Computed values

monoclinic Rb2KInBr4 (space group P2/m) by PBEsol → average volume per atom 37.4 Å3/atom